DFT results

According to transition-state theory on r²SCAN+rVV10, the reaction [C6H7N]* + HfCl4 → [C6H7N]·HfCl4 at a full inhibitor layer of aniline (bound by aniline → aniline*; 3.3 per nm²) on amorphous HfO2 slab terminated by 6.7 F per nm² (lateral cell area 1.19 nm², under 10 Pa of gas) (remark: not checked against measurements; an unconfirmed saddle; one patch of a glass that a learned potential made; the slab has a lower form; with estimated vibrations) has a log10(net TOF / s⁻¹) at 150 °C, without competing reactions of -4.4, a log10(net TOF / s⁻¹) at 250 °C, without competing reactions of -2.7 and a log10(net TOF / s⁻¹) at 350 °C, without competing reactions of -2.1.

According to transition-state theory on optB88-vdW//r²SCAN+rVV10, the reaction Ru(EtCp)(NC4H4) → Ru(EtCp)* + NC4H4* (Ru(EtCp)(NC4H4) = (ethylcyclopentadienyl)(pyrrolyl)ruthenium) at a full inhibitor layer of butanethiol (bound by BuSH → C4H9S* + ½ H2; 5.6 per nm²), less one molecule per cell, on TiN(100) (clean surface) (lateral cell area 1.78 nm², under 10 Pa of gas) (remark: not checked against measurements; from a constrained structure, not a true saddle; the reference layer relaxed to a lower form; with estimated vibrations) has a log10[k(250 °C)/s⁻¹] for the adsorbed precursor state reacting of -30.1.

At the transition-state theory on r²SCAN+rVV10 level, the reaction MoCl5 → MoCl4* + Cl* on bare Cu(100) (1.01 nm² cell, gas at 10 Pa) (remark: this method missed its lab check on sticking probabilities; the saddle may be that of another motion) shows an Arrhenius activation energy of the reaction from the adsorbed state at 250 °C of 0.25 eV, a log10 of the forward prefactor in s⁻¹ at 250 °C, with the adsorbed state as the initial state of 12.9, a log10[k(250 °C)/s⁻¹] for the adsorbed precursor state reacting of 10.5, a log10 kr (reverse reaction, kr in s⁻¹) at 250 °C of 6.2 and a lg(rf / s⁻¹) per site, reverse reaction excluded, T = 250 °C of 4.1.

According to transition-state theory on optB88-vdW//r²SCAN+rVV10, the reaction [C4H7O]* + HfI4 → I* + [C4H7O]HfI3* at a full inhibitor layer of butanal (bound by butanal → C4H7O* + ½ H2; 3.8 per nm²) on pristine Ru(0001) (lateral cell area 1.57 nm², under 10 Pa of gas) (remark: not checked against measurements; from a constrained structure, not a true saddle; the top may be a constrained point on the way into the layer; with estimated vibrations) has an Arrhenius activation energy of the reaction from the adsorbed state at 250 °C of 0.33 eV, a log10 kr (reverse reaction, kr in s⁻¹) at 250 °C of 0.3 and a lg(rf / s⁻¹) per site, reverse reaction excluded, T = 250 °C of 1.5.

According to r²SCAN+rVV10, the reaction O-H* + AlH3(NMe3) → O-AlH2(NMe3)* + H2 (AlH3(NMe3) = trihydrido(trimethylamine)aluminium) on amorphous SiO2 with 4.1 OH/nm² (surface cell area 1.45 nm²) (remark: not checked against measurements; one patch of a glass that a learned potential made; the slab has a lower form) has a ΔE_rxn (separated reactants → adsorbed products) of -2.34 eV, an energy of the separated products relative to the separated reactants of -2.27 eV and an energy of desorption of the volatile product of 0.07 eV.